Computed values

In-Ga-Zn oxide (amorphous, 4:1:1 metal atomic ratio), O atom (bonded to 3 In at 2.03 to 2.14 Å), defect-free, quenched sample 5 by r²SCAN (remark: such values missed their lab check; a learned potential made the glass) → ¹⁷O C_Q 5.09 MHz, quadrupolar asymmetry 0.18
H₂F₃⁻-mediated cleavage of the Si-O bond of Si(OH)₂F-OH in water, 3 further explicit waters, etchant at 1 mol/L, associative path by DLPNO-CCSD(T)/CBS//B3LYP-D4 plus ωB97M-V/SMD solvation (remark: this method missed its lab check) → ΔGRC relative to isolated reactants (T = 25 °C) 6.7 kJ/mol, G(TS1) − G(separated reactants) for Si–F formation at 25 °C 34.4 kJ/mol, free energy of intermediate 1 (adduct) at 25 °C with respect to the separated reactants 8.0 kJ/mol, Gibbs free energy of TS2 (3 H transfers) relative to the separated reactants at 25 °C 32.9 kJ/mol, G(INT2, adduct) − G(separated reactants) at 25 °C 9.1 kJ/mol, Gibbs free energy of TS3 (Si-O bond cleavage) relative to the separated reactants at 25 °C 14.2 kJ/mol
α-cristobalite SiO2(101) with 4.9 Cl per nm², etch step (*O)3SiCl + HF(g) + NH3(g) → (*O)2SiClF + *OH + NH3(g) (HF breaking the Si-O back bond, with NH3 as the proton's relay), 1.63 nm² cell by HSE06-D3(BJ)//r2SCAN+rVV10 with a ωB97M-V cluster correction (remark: r2SCAN+rVV10 missed its lab check on barriers; a better way to the gas may need less) → overall Ea (max. rise from any state to a later one, incl. desorption) 1.07 eV
La-doped tetragonal (P42/nmc) ZrO₂ with La on 6.25% of cation sites and compensating vacancies on 1.56% of O sites, clamped to the polar phase's (001) plane at -2% biaxial strain, in its own lowest orientation, one quasi-random Zr30La2O63 cell by HSE06 on r2SCAN+rVV10 geometries (remark: the same calculation in r2SCAN+rVV10 missed its lab check) → energy difference from the polar Pca2_1 film, E − E_film(Pca2_1) -3.5 meV per formula unit
short-circuited Ru(0001)/wurtzite AlN(0001)/Ru(0001) capacitor, 8 cation planes thick, hcp Ru strained to fit the film, abrupt single-domain model, with 1/3 H added for each outermost cation at its top interface, polarized away from the top interface by TASK on r2SCAN+rVV10 geometries (remark: not checked against measurements; sensitive to the k-mesh) → internal electric field along the film normal (positive along the polarization) 0.4 MV/cm
HfSiO4 (space group I41/amd), N on O's site, net spin 1 μB at charge 0 and 0 μB at charge -1 by DD-r2SCAN → acceptor ionization energy (-1/0) 3.48 eV, (-1/0) acceptor level below the conduction band 5.11 eV
YAl₃N₄ (space group Cm), substitutional gadolinium impurity at the aluminum site, an ordered alloy, on the 2a site with 4 N neighbours at a mean 1.96 Å, with the pure elements as reservoirs by rev-vdW-DF2 with HSE06 band edges (remark: not converged with the cell's size; the guest's 4f shell is frozen; not checked against measurements) → defect formation energy at mid-gap 0.16 eV, favored charge state for the Fermi level at the gap center 0.00 e
Zr (space group P6₃/mmc), in shear on (0001) along [1-100], other stresses relaxed by RPBE → τ_true at shear strain γ = 17.5% 3.19 GPa, τ_true at shear strain γ = 21% 1.97 GPa
initially bare Si(100), with buckled dimers (p(2×2)), then modified (added HBr: 5.1 per nm²), recoil ejection of SiHBr from the surface, kick along the outward normal to the group SiHBr as a whole, which has 2 Si-Si bonds to the surface and whose Si lies 2.12 Å below the highest atom, 1.18 nm² cell at 0 K by r2SCAN molecular dynamics (remark: not checked against measurements) → estimated kinetic energy of outward center-of-mass motion of escaped SiHBr for a recoil of 10.37 eV 1.88 eV, estimated kinetic energy of outward center-of-mass motion of escaped SiHBr for a recoil of 10.95 eV 2.97 eV, estimated kinetic energy of outward center-of-mass motion of escaped SiHBr for a recoil of 12.22 eV 4.85 eV, estimated kinetic energy of outward center-of-mass motion of escaped SiHBr for a recoil of 15.21 eV 8.76 eV
the gas-phase protolysis In(CH3)3 + (CH3)2NNH2 → In(CH3N(CH3)NH)(CH3)2 + CH4 by transition-state theory with Eckart tunneling on r2SCAN-D4//ωB97X-D3(BJ) (remark: the same calculation in ωB97M-V missed its lab check on rates) → common logarithm of the high-pressure limiting rate coefficient in cm³ molecule⁻¹ s⁻¹ at 100 °C -21.1, common logarithm of the high-pressure limiting rate coefficient in cm³ molecule⁻¹ s⁻¹ at 200 °C -20.0, common logarithm of the high-pressure limiting rate coefficient in cm³ molecule⁻¹ s⁻¹ at 300 °C -19.3, common logarithm of the high-pressure limiting rate coefficient in cm³ molecule⁻¹ s⁻¹ at 400 °C -18.7
wurtzite CaO:Be with 1 Be on the Ca sublattice, 16 formula units per cell, stress-free, space group P1 by r2SCAN+rVV10 (remark: not checked against measurements; the wurtzite cell's phonons weren't tested) → smallest lattice constant 3.841 Å, second-longest unit-cell edge 3.967 Å, maximum cell edge length, max(a, b, c) 4.746 Å, V_cell/Z 31.76 Å^3, largest deviation of an atom from its ideal position 1.34 Å
InGaZnO₄:Re (R3m, 11.1% substitution on the Zn site, [Re] = 1.4×10²¹ cm⁻³), crystal with Ga and Zn in separate layers, periodic array of neutral dopants, at the undoped r2SCAN lattice, site symmetry 1, no spin-orbit coupling by HSE06 on r2SCAN geometries (remark: not checked against measurements; another form is close in energy, and other methods may prefer it) → mean energy of the second-lowest minority-spin rhenium d level in the conduction band above the valence band maximum 6.15 eV, onset of the second-lowest minority-spin Re-d level in the conduction band above E_VBM 6.07 eV, top of the second-lowest minority-spin Re d level in the conduction band above the valence band edge 6.24 eV, filling of the second-lowest minority-channel Re d resonance in the conduction band 0.0 %, Re-projected weight of the second-lowest minority-spin Re d level in the conduction band 54 %
elementary step AlH(CH₃)₂* → AlH(CH₃)* + CH₃* over the Al/Co termination of CoAl(110) after deposition of 14.3 Al atoms per nm², 0.91 nm² cell by optB88-vdW//rev-vdW-DF2 (remark: this method puts whole depositions too far uphill; it may split as it lands) → ΔE_rxn (species adsorbed separately) -0.22 eV
formation of [V(C₄H₄O₆)(H₂O)₄]⁺ from [V(H₂O)₆]³⁺ and C₄H₄O₆²⁻ in aqueous solution with release of 2 H₂O, ligand, in any protonation state: L-tartrate by r2SCAN-D4/SMD//B3LYP-D4 with no outer waters (remark: the same calculation in ωB97M-V/SMD missed its lab check; the method's mean absolute error on like measurements is 10.1 log units) → binding constant expressed as log10 K at 25 °C 23.9
hydroxylated rutile SnO2(110), with 4.7 terminal OH and 4.7 bridging OH per nm², ordered monolayer of the aminosilane C12H29NSi (O-H* + R-SiMe2(NMe2) → O-SiMe2R* + HNMe2, R = octyl) by BEEF-vdW on rev-vdW-DF2 geometries (remark: this kind of calculation missed its lab check; sensitive to the slab's thickness) → surface density that minimises the energy per molecule, of the two values 2.33 and 3.11 2.33 molecules/nm²
TaN (space group P6̄m2), freestanding (0001) thin film (t = 1.3 nm), 9 atomic layers, both faces Ta-terminated, with 6.7 H atoms/nm² adsorbed in an ordered layer on the top face, 300 K, current along [1-100] by r²SCAN (remark: not checked against measurements; a slightly lower magnetic state may exist) → ballistic-limit G/W (chemical potential shift Δμ = -0.2 eV) 6.97 G₀/nm, ballistic-limit G/W (chemical potential shift Δμ = -0.1 eV) 5.98 G₀/nm, ballistic-limit G/W (chemical potential shift Δμ = +0.1 eV) 4.23 G₀/nm, ballistic-limit G/W (chemical potential shift Δμ = +0.2 eV) 4.05 G₀/nm
polar orthorhombic (Pca2_1) Hf₀.₅Zr₀.₅O₂, Gd on 6.25% of cation sites, Ti on 3.12% of cation sites, compensating O vacancies on 1.56% of O sites, stress-free, one quasi-random Zr15Hf14Gd2TiO63 cell, single domain, axis 1 the long one and 3 along the polarization as counted from fluorite by LDA (remark: not checked against measurements) → piezoelectric tensor component e31 -0.76 C/m2, piezoelectric tensor component e32 -1.25 C/m2, piezoelectric tensor component e15 -0.05 C/m2, piezoelectric tensor component e24 0.83 C/m2
Ir (space group Fm3̄m), W impurity on the (111) surface, unreconstructed, with the B step (close-packed, with a triangular microfacet), on the vicinal (332) surface with terraces 12.5 Å wide, one W per 8.1 Å of step by r2SCAN+rVV10 on rescaled PBEsol geometries (remark: this method missed its lab check) → terrace-to-step segregation energy (lowest-energy site on each, positive for enrichment at steps) 0.46 eV, step energy change Δβ per unit length (W moved from terrace to step) -56 meV/Å, log10 of the step-to-terrace site occupancy ratio (most stable site of each, dilute Boltzmann estimate at 25 °C) 7.8, log10 of the step-to-terrace site occupancy ratio (most stable site of each, dilute Boltzmann estimate at 200 °C) 4.9, log10 of the step-to-terrace site occupancy ratio (most stable site of each, dilute Boltzmann estimate at 400 °C) 3.4
In-Ga-Zn oxide (amorphous, 1:3:2 metal atomic ratio), Ga atom (bonded to 4 O; 3.64 Å from the defect) at interstitial H (charge -1; as a hydroxyl; nearest metals Ga at 2.5 Å, Zn at 2.5 Å, Zn at 2.6 Å, Ga at 2.7 Å and In at 2.9 Å) by r²SCAN (remark: such values missed their lab check; a learned potential made the glass; metals trap two of the electrons, and in HSE06 such forms are almost never as stable as charge +1; includes a lasting rearrangement of the glass; the sign means little, as η is near 1) → ⁷¹Ga quadrupole coupling constant (C_Q) -19.6 MHz, quadrupolar asymmetry 0.90
GaAs(100)-(2×2), ending in As dimers with one H each, recoil ejection of H from the surface, kick along the outward normal to the H atom, which has 1 H-As bond to the surface and is outermost, 1.28 nm² cell at 0 K by PBEsol on r2SCAN geometries (remark: not checked against measurements) → energy required to fully detach neutral H without re-optimisation of any atomic positions 3.13 eV
the reaction CH3N(C)CH2CNC* → CH3N(C)CHCNC* + H* on Co(0001) by harmonic transition-state theory on rev-vdW-DF2 (remark: this method missed its lab check on barriers) → log10 k_fwd (s⁻¹) at 200 °C 5.6, log10 k_fwd (s⁻¹) at 300 °C 6.8, log10 k_fwd (s⁻¹) at 400 °C 7.6, log10(k_rev/s⁻¹) at 300 °C, per site at unit coverages 3.9
amorphous phase of LaAlO₃, reaction Al-O + CH3OH → Al-OCH3 + H-O of one molecule with one Al-O bond, at one 1.81 Å bond picked as typical, with the attacked Al bonded to 4 O, and the leaving O to 2 Al and 2 La at angles of 94°, 97° and 158° to the bond by r2SCAN+rVV10 (remark: barely checked against measurements; a learned potential made the glass; other bonds change too; probably about 0.2 eV too low, to judge by coupled cluster on molecules; the search is unsure in glasses with a metal; the attacked bond doesn't fully break) → transition-state energy relative to the gas-phase molecule and pristine glass 2.96 eV
Ta4N5 (space group I4/m), W on Ta's site by PBEsol on r2SCAN geometries (remark: not checked against measurements) → solution energy of W relative to bulk W and bulk Ta 2.11 eV
CH₃O* + SiI* formation from SiIOCH₃* on the (210) plane of HfSi with a terminating Si layer (unit cell edges b < c < a) by rev-vdW-DF2 → O-Si bond length in the transition state (breaking bond) 2.58 Å, transition-state imaginary-mode wavenumber with immobile slab atoms, sign dropped 152 cm⁻¹, Bader charge on the adsorbate in the transition state (net) -0.88 e, ZPE correction to the forward barrier -0.04 eV
amorphous CaMgSi2O6, reaction Ca-O + NH3 → Ca-NH2 + H-O of one molecule with one Ca-O bond, at one 2.38 Å bond picked for a low transition state, with the attacked Ca bonded to 5 O, and the leaving O to 1 Si and 3 Ca at angles of 112°, 118° and 136° to the bond by rev-vdW-DF2 on r2SCAN+rVV10 geometries (remark: not checked against measurements; a learned potential made the glass; other bonds change too; the search is unsure in glasses with a metal) → pre-reaction complex (PRC) formation energy from the free gas molecule and the empty glass host 0.18 eV
N dangling bond (backed by two Si) with added H near the interface of Si₃N₄ on the polar faces of GaN, 4.6 Å into the amorphous Si3N4 from interface 2, the N face, (000-1), of GaN against Si3N4 by r²SCAN (remark: one site in one model; shallow levels aren't counted; a lower structure may be missing; a form with H as a separate proton is probably lower) → q (E_VBM ≤ EF ≤ E_CBM, GaN) 0.00 e
oxygen-assisted abstraction RhCl(CO)₂* + O* → RhCl(CO)* + CO₂* on Rh(111) precovered with 9.9 O per nm², 1.01 nm² cell by optB88-vdW//rev-vdW-DF2 (remark: the same calculation in rev-vdW-DF2 missed its lab check on clean surfaces' barriers; the layer rearranges into a higher form than its reference, and a lower one may exist; the search may have missed a lower arrangement of the layer; the barrier may be too low, as DFT didn't follow the whole path; DFT didn't follow the whole path) → E_act vs. separately adsorbed reactants 1.32 eV
Si(OSiH₃)₃–OH + H2O (aqueous Si–O cleavage assisted by HF, SiO₂ cluster model), 3 further explicit waters, etchant at 1 mol/L, associative path by ωB97M-V/SMD//B3LYP-D4 (remark: this method missed its lab check) → Gibbs free energy barrier at 25 °C (largest rise from the reactants or any preceding minimum) 84.0 kJ/mol, log10 of the Eyring rate constant per bond (s⁻¹) at 25 °C and 1 M etchant -1.9, log k2 (Eyring, per bond, k2 in M⁻¹ s⁻¹, 25 °C, infinite dilution) -1.9
In-Ga-Zn oxide (amorphous, 2:1:1 metal atomic ratio), In atom (neighbours O at 2.11, 2.12, 2.14, 2.16 and 2.36 Å; nearest metal Ga at 2.98 Å; 2.35 Å from the defect) at an O vacancy with one H 2.3 Å away (charge 0; as H on metal; the missing O was bonded to 4 In; the metals nearest to the vacant site are In at 1.9 Å, In at 2.3 Å, In at 2.6 Å, In at 2.8 Å and In at 3.5 Å) by HSE06 on r2SCAN geometries (remark: not checked against measurements; a learned potential made the glass; this method's Ga and In couplings were 30 to 70% too small in two measured radicals; the isotropic part lacks core polarization; this form is never the stable one in HSE06) → isotropic hyperfine interaction with the indium-115 nucleus 226 MHz, A_min(¹¹⁵In) (hyperfine principal value of smallest magnitude) 212 MHz, ¹¹⁵In hyperfine interaction along the principal axis of second-strongest coupling 214 MHz, ¹¹⁵In HFCC (largest-magnitude principal component) 253 MHz
amorphous In-Zn oxide (In:Zn = 1:1), O atom (bonded to 3 In and 1 Zn; 2.81 Å from the defect) at an O vacancy holding one H (charge +1; as H on metal; the missing O was bonded to 1 In and 3 Zn; nearest metals In at 1.8 Å, Zn at 2.1 Å, Zn at 2.3 Å, Zn at 3.1 Å and Zn at 3.3 Å) by r²SCAN (remark: not checked against measurements; a learned potential made the glass; includes a lasting rearrangement of the glass; without the cell's charged background, about 0.2 eV higher per unit of positive charge; with the core hole its sign may differ) → O 1s BE shift (initial state only) vs. mean O BE of the defect-free film 0.48 eV, change in the atom's initial-state O 1s binding energy on introducing the defect 0.03 eV
the reaction Ni(iPr-dad)2* → Ni(iPr-dad)* + iPr-dad* on Ni/Si-terminated NiSi(111) precovered with 0.6 iPr-dad per nm², 1.54 nm² cell, iPr-dad: 1,4-diisopropyl-1,4-diazabutadiene by optB88-vdW//rev-vdW-DF2 (remark: the same calculation in rev-vdW-DF2 missed its lab check on clean surfaces' barriers; the layer rearranges into a higher form than its reference, and a lower one may exist; DFT didn't follow the whole path) → activation barrier relative to the adsorbed reactant 0.56 eV
OH-terminated m-ZrO₂(1̄11) (4.5 bridging OH nm⁻²), W atom (bonded to 6 F, and to 2 O of the surface) of intact adsorbed WF6, coverage 0.75 per nm² by r2SCAN on r2SCAN+rVV10 geometries (remark: a bond of the surface opens; less sure, as electrons probably drifted into a level that the hole pulls down) → final-state Bader charge of W, including the core-hole charge 3.11 e, screening electrons gained by the adsorbate with the core hole (Bader count, which overstates charge transfer) 0.64